First-principles data

When P_Si in SiC (R3m, #160) ((111)-oriented, in-plane biaxial strain of -1%, 1 of 16 sites doped) is calculated with PBEsol+D3(BJ) (remark: doubtful: it includes the strain energy of another functional's geometry), the energy of substitution is 1.44 eV. We ran DFT (PBE) on TiMoW2Fe8 (P3m1) (remark: doubtful: it includes the strain energy of another functional's geometry) and found that its excess enthalpy over a mechanical mixture of P3m1 TiMo3Fe8 and P3m1 TiW3Fe8 is -0.751 meV per atom. When ZnNa6Se2S2 (Cmc2_1, #36) is calculated with PET-OMat-S (machine-learned potential), the shear sound speed (polycrystalline) is 2.098 km/s and the elastic Debye temperature θ_D is 244.1 K. When a neutral Se vacancy (site 1 of 3) in ZnCr2O2Se2 (Cm) (28-atom cell, from the pure elements) is calculated with DFT (PBEsol), the defect formation energy is 2.74 eV. We ran r2SCAN meta-GGA on Se_Sb (site 2 of 2) in ordered GaAs0.5Sb0.5 (R3m, #160) (1/8 substitution) and found that its cell length a is 4.174 Å, its c is 40.91 Å, its average nearest-neighbor distance at the 4-coordinate dopant site is 2.587 Å and its lattice volume change on a per-atom basis is -0.231 %. When Cd_Ga (site 2 of 2) in Al3Ga2InSb6 (P3m1, #156) (1/6 substitution) is calculated with DFT (PBE), the cell length a is 4.459 Å, the c is 21.84 Å, the average nearest-neighbor distance at the 4-coordinate dopant site is 2.813 Å and the lattice volume change on a per-atom basis is 0.426 %. When the (1 0 0) face of CuCoSi2 (Pmn2_1, #31) (t_film = 12.0 Å) is calculated with MACE-MPA-0 (machine-learned potential), the surface energy per unit area is 1.57 J/m^2. When Ti3CN2 (P-3m1, #164) is calculated with PET-MAD-S 1.6 (machine-learned potential), the elastic stiffness c44 is 188.9 GPa. When a 2D slab of SnSSe (P3m1, #156) (3 layers thick) is calculated with DFT-LDA (remark: doubtful), the CBM depth below vacuum is 5.39 eV. When the (010) surface of Rh2Sn (Pnma) (6.3 Å film) is calculated with r2SCAN meta-GGA (remark: doubtful: it includes the strain energy of another functional's geometry), the surface energy per unit area is 1.67 J/m^2. When ordered In0.75Ga0.25N (P-43m, #215) is calculated with r2SCAN meta-GGA, the shear sound speed (polycrystalline) is 3.111 km/s and the elastic Debye temperature θ_D is 425.4 K. When the (11-20) face of BiSb (R3m, #160) (t_film = 6.6 Å) is calculated with PBE+D3(BJ), the CBM depth below vacuum is 4.27 eV. When the (11-20) face of ordered Hg0.5Zn0.5S (R3m, #160) (t_film = 8.1 Å) is calculated with PBE+D3(BJ), the calculated bandgap energy is 1.36 eV. When the (0 0 1) face of NiPdSi2 (P2_1/m, #11) (t_film = 17.8 Å) is calculated with r2SCAN meta-GGA, the surface energy per unit area is 1.80 J/m^2. When a 2D slab of Ti3Te2SSe3 is calculated with PET-OMat-S (machine-learned potential) (remark: doubtful: the cell and its end members may not have kept one structure), the ΔE_mix vs. isostructural 2D TiSSe and 2D TiTeSe is 7.310 meV per atom. When the (110) surface of Co2FeAl (P4/mmm) (4.0 Å film) is calculated with DFT (PBEsol) (remark: doubtful: it includes the strain energy of another functional's geometry), the surface energy per unit area is 2.68 J/m^2. We ran MACE-MPA-0 (machine-learned potential) on Mo3B2 (P4/mbm, #127) and found that its formation energy from the elements is -0.38 eV per atom. When Si_Sb (site 1 of 5) in ordered Ga0.8Al0.2Sb (Cm, #8) (1/15 substitution) is calculated with DFT-LDA (remark: doubtful: the result may owe much to the strain of another method's geometry), the calculated maximum gap around the Fermi energy is 0.231 eV and the calculated occupied-unoccupied gap is 0.000 eV. Experiment gives Ga0.8Al0.2Sb (alloy, F-43m) a band gap of 0.94 eV (300 K, cast ingot, p-type 8.6e17 to 2.8e18 cm-3, optical). When neutral Ga_Al in ordered In0.5GaAl0.5O3 (R3, #146) (40 atoms per supercell, pure elements as reference) is calculated with PET-OMAD-S+D3(BJ) (machine-learned potential), the defect formation energy is 2.86 eV. When the (0 0 1) face of BaSi (Cmcm, #63) (t_film = 8.2 Å) is calculated with PBE+D3(BJ), the average DOS within approximately ±0.2 eV of the Fermi level is 0.890 states/eV per atom. We ran DFT (PBEsol) on LaBr2Cl (Pm, #6) and found that its calculated density is 4.837 g/cc, its mean nearest-neighbor separation is 2.994 Å, its cell length a is 7.636 Å, its lattice parameter b is 4.401 Å, its c is 7.799 Å and its angle between the a and c axes of the conventional cell is 118.9 degrees. We ran r2SCAN meta-GGA on the (11-20) face of PdTeSe (P3m1, #156) (t_film = 3.9 Å) and found that its IP is 4.79 eV. We ran r2SCAN meta-GGA on a neutral As vacancy in wurtzite AlAs (P63mc) (36-atom cell) (remark: doubtful) and found that its total magnetic moment per cell is 0.250 μ_B and its maximum atom-resolved spin moment is 0.019 μ_B. We ran MACE-MPA-0 (machine-learned potential) on Ti3GeO8 (Immm, #71) and found that its formation energy from the elements is -2.82 eV per atom. We ran r2SCAN meta-GGA on As_N (next to 6 Hf) in AlTi2Hf2N3 (P6_3/mmc, #194) (5.56% As doping) and found that its cell length a is 3.134 Å, its c is 24.15 Å, its average nearest-neighbor distance at the 6-coordinate dopant site is 2.479 Å and its lattice volume change on a per-atom basis is 2.896 %. We ran DFT (PBEsol) on the (1 0 0) face of NbAs2 (C2/m, #12) (t_film = 4.0 Å) and found that its average DOS within approximately ±0.2 eV of the Fermi level is 0.704 states/eV per atom. We ran DFT (PBE) on the (11-20) surface of MoN (P63/mmc) (5.7 Å film) and found that its E_vac − E_F is 3.98 eV. Experimentally, MoN (phase not stated) has a work function of 5.33 eV (capacitor top electrode material). When the (11-20) face of ordered Mg0.5Cd0.25Zn0.25O (P3m1, #156) (t_film = 6.7 Å) is calculated with DFT (PBE), the IP is 5.70 eV. We ran DFT (PBE) on the (11-20) face of Mo3NbTa (R3m, #160) (t_film = 4.5 Å) and found that its surface energy per unit area is 2.65 J/m^2. When Ga_Si (next to 2 C) in Si4C3Ge (Pmm2, #25) (1/16 substitution) is calculated with DFT-LDA (remark: doubtful: it includes the strain energy of another functional's geometry), the energy of substitution is -0.49 eV. We ran PBE+D3(BJ) on Hg2SiO4 (Fddd, #70) and found that its formation energy from the elements is -1.39 eV per atom. We ran DFT (PBE) on the (11-20) face of AlTiO3 (R-3, #148) (t_film = 7.4 Å) and found that its E_vac − E_F is 3.63 eV.